Calculated properties

When tetragonal TiCdMg2 (space group P4/mmm) is calculated with PBEsol, the volume is 19.2 Å³ per atom.

When orthorhombic AgInTe2 (space group Pmn2_1) is calculated with r2SCAN+rVV10, the density of states within about 0.4 eV of the Fermi level is 0.065 states/eV per atom.

When orthorhombic Mn2N (space group Pnnm) is calculated with PBEsol, the density of states within about 0.4 eV of the Fermi level is 0.868 states/eV per atom, the spin polarisation near the Fermi level is 8.79 % and the largest spin moment on one atom is 1.636 μB. Measurements on Mn2N (ξ-Fe2N type, Pbcn) find an ordered moment of 1.4 μB (for Mn, 230 K, neutron diffraction).

When SnPbMg2Se2Te2 (space group P3m1) (1 + 1 superlattice) is calculated with PET-OMat-S (machine-learned potential), the volume is 32.7 Å³ per atom.

When orthorhombic Zr2InAl (space group Cmmm) is calculated with r2SCAN+rVV10, the reflectance at 589 nm is 46.81 %, the refractive index at 589 nm is 3.031, the extinction coefficient at 589 nm is 2.558, the refractive index at 193 nm is 1.712 and the extinction coefficient at 193 nm is 2.551.

We ran r2SCAN on orthorhombic GeC (space group Cmmm) and found that its volume is 16.2 Å³ per atom.

We ran mTASK on monoclinic Al2SeSBr2 (space group Pm) and found that its median energy of the optical transitions is 9.814 eV.

When tetragonal MgZnPb2Bi4 (space group P4/mmm) (periodic 2/2 multilayer) is calculated with HSE06, the theoretical band gap is 0.00 eV.

When rhombohedral VIrNiSi3 (space group R3m) is calculated with HSE06, the volume is 14.2 Å³ per atom.

We ran sX-LDA on tetragonal AlAs (space group P4_2/mnm) and found that its onset of strong absorption (10 per μm) is 3.049 eV, its reflectance at 589 nm is 27.45 %, its refractive index at 589 nm is 3.201, its extinction coefficient at 589 nm is 0.005, its refractive index at 193 nm is 1.608 and its extinction coefficient at 193 nm is 2.728. Experimentally, AlAs (zincblende, F-43m) has a refractive index of 3.3 (at 500 nm).

We ran MS2 on Zr2CuAs2 (space group P63/mmc) and found that its density of states within about 0.4 eV of the Fermi level is 0.514 states/eV per atom.

We ran PBEsol on monoclinic Nb4Te4SeS (space group Cm) (periodic 1/1 multilayer) and found that its formation energy is -0.67 eV per atom.

We ran r2SCAN+D3(BJ) on NbSeSH (space group R3m) (2 + 2 superlattice) and found that its bulk modulus is 57 GPa.

We ran r2SCAN on Mg2ZnAl2 (space group P2/m) and found that its density of states within about 0.4 eV of the Fermi level is 0.373 states/eV per atom.

We ran MACE-MPA-0 (machine-learned potential) on tetragonal GeSnC (space group I4_1md) and found that its volume is 18.0 Å³ per atom.

When AlSb (space group P42/mnm) is calculated with PBEsol+D3(BJ), the theoretical band gap is 0.74 eV. When AlSb (F-43m) is measured, the band gap is 1.62 eV (300 K).